- a-SiO2 with 2.1 OSiMe3/nm² and 2.1 OH/nm², etch step (*O)3Si(OSi(CH3)3) + HF(g) → (*O)2SiF(OSi(CH3)3) + *OH (HF breaking the Si-O back bond), reacting Si initially has O nearest neighbors at 1.59, 1.61, 1.65 and 1.65 Å and loses its bond to the one at 1.65 Å, 1.45 nm² cell: HSE06-D3(BJ)//r²SCAN+rVV10 (remark: one patch of a glass that a learned potential made; one site of one small amorphous model) calculated Eg of the thin slab before reaction, surface states included 6.50 eV, energy of the highest occupied state of the initial slab, referenced to vacuum -7.68 eV, lowest unoccupied orbital energy of the initial slab on the absolute vacuum scale -1.18 eV, calculated E_gap (thin slab, incl. surface states, TS) 6.29 eV, calculated electronic band gap of the product-adsorbed thin slab, with surface states included 6.37 eV